MnSc2VO6 (P1) by r2SCAN+U -> distance to the next valence band of its spin 0.28 eV
LiNpBr4 (Imma) by r2SCAN+rVV10 -> distance to the next valence band of its spin 0.00 eV
monoclinic NiNa2F5 (#15) by r2SCAN+U -> distance to the next valence band of its spin 0.43 eV
monoclinic C12H10CuN6S2 (#15) by r2SCAN+rVV10 -> distance to the next valence band of its spin 0.14 eV
monoclinic CoO2 (#12) by r2SCAN+U -> distance to the next valence band of its spin 0.08 eV
orthorhombic V2CaO4 (#20) by r2SCAN+U -> distance to the next valence band of its spin 0.02 eV
Rb3Ag2F9 (P-3m1) by DFT-r2SCAN -> distance to the next valence band of its spin 0.00 eV
monoclinic NpK2GeS4 (#10) by r2SCAN+rVV10 -> distance to the next valence band of its spin 0.28 eV
monoclinic RuScCa2O6 (#14) by DFT-r2SCAN -> distance to the next valence band of its spin 0.18 eV
orthorhombic OsBr2Cl2 (#65) by r2SCAN+rVV10 -> distance to the next valence band of its spin 0.30 eV
monoclinic Pu2ZnCa3N6 (#12) by DFT-r2SCAN -> distance to the next valence band of its spin 0.03 eV
monoclinic SnFe2Cl6 (#12) by r2SCAN+U -> distance to the next valence band of its spin 0.28 eV
orthorhombic NpAcCe2O8 (#47) by DFT-r2SCAN -> distance to the next valence band of its spin 0.18 eV
monoclinic PuPb2CsBr8 (#10) by r2SCAN+rVV10 -> distance to the next valence band of its spin 0.18 eV, distance to the valence top of the other spin 1.30 eV
rhombohedral Ga2HgCsBr8 (#148) by r2SCAN+rVV10 -> distance to the next valence band of its spin 1.65 eV
trigonal RhFeBaO6 (#149) by r2SCAN+U -> distance to the next valence band of its spin 0.12 eV
trigonal Os2NaCs3O8 (#164) by DFT-r2SCAN -> distance to the next valence band of its spin 0.00 eV
Li3Co3FeO8 (C2/m) by r2SCAN+U -> distance to the next valence band of its spin 0.00 eV
triclinic WCrCa2O6 (#2) by r2SCAN+U -> distance to the next valence band of its spin 1.35 eV
triclinic Sn2PuRbBr8 (#2) by r2SCAN+rVV10 -> distance to the next valence band of its spin 0.15 eV, distance to the valence top of the other spin 1.03 eV
monoclinic CuBr2·4H2O (#14) by r2SCAN+rVV10 -> distance to the next valence band of its spin 0.00 eV
trigonal TiAg2F8 (#164) by DFT-r2SCAN -> distance to the next valence band of its spin 0.00 eV
triclinic Ag3ClF3 (#2) by DFT-r2SCAN -> distance to the next valence band of its spin 0.13 eV
Fr2KCrCl6 (Fm-3m) by r2SCAN+U+rVV10 -> distance to the next valence band of its spin 0.00 eV
KCo2Cr3S8 (C2/m) by DFT-r2SCAN -> distance to the next valence band of its spin 0.01 eV
triple perovskite Nb2CoBa3O9 by r2SCAN+U -> distance to the next valence band of its spin 0.02 eV
trigonal Rb3NaB2O6 (#164) by DFT-r2SCAN -> distance to the next valence band of its spin 0.07 eV
monoclinic SnCoLa2O6 (#12) by r2SCAN+U -> distance to the next valence band of its spin 0.02 eV
monoclinic MoO5P (#9) by r2SCAN+U -> distance to the next valence band of its spin 0.00 eV
trigonal PuCaLiCl6 (#163) by r2SCAN+rVV10 -> distance to the next valence band of its spin 0.00 eV, distance to the valence top of the other spin 2.30 eV
Cs2VAs2 (Ibam) by r2SCAN+rVV10 -> distance to the next valence band of its spin 0.10 eV
trigonal PaNaCsCl6 (#163) by r2SCAN+rVV10 -> distance to the next valence band of its spin 0.00 eV